Computed values

amorphous Ru48Ta12C40, melt-quenched by LDA on PBEsol geometries (remark: some light atoms bonded to each other; a learned potential made the glass) → N(E_F) 0.56 states/(eV atom)
tantalum phosphide (TaP) [I4_1md], free-standing 1.7 nm diameter [100] nanowire, 48 atoms per repeat, as Ta24P24 by RPBE on rescaled r2SCAN geometries → density of states at the Fermi level 0.486 states/(eV atom)
Cu2Al3 [P-3m1], free-standing 0.82 nm thick (11-20) film, 4 atomic layers by PBEsol on rescaled r2SCAN geometries → density of states at the Fermi level 0.294 states/(eV atom)
platinum dialuminide (PtAl2) [Fm-3m], free-standing 0.46 nm diameter [110] nanowire, 4 atoms per repeat, as Al3Pt by r²SCAN (remark: another spin state competes) → density of states at the Fermi level 0.830 states/(eV atom)
Al [Fm-3m], randomly placed Nb atoms on Al sites, 5.8 per 100 lattice sites by GGA-PBEsol → density of states at the Fermi level 0.42 states/(eV atom)
molybdenum phosphide (MoP) [P-6m2], free-standing 1.12 nm thick (10-10) film, 8 atomic layers, unlike faces with the top one P-terminated, with 9.7 O atoms/nm² adsorbed in an ordered layer on the top face by PBEsol + non-self-consistent spin-orbit coupling on rescaled r2SCAN geometries → DOS at E_F per conductor atom 0.464 states/(eV atom)